First-principles data

## NaMgIrH6 (No. 216)
DFT (LDA) results
remark: doubtful: it includes the strain energy of another functional's geometry
energy of formation: -0.52 eV/atom

## ZrPd2Al (No. 225), in the unit cell of ZrPd2In
DFT-PBEsol results
remark: without LO-TO splitting
top optical phonon: 208 cm-1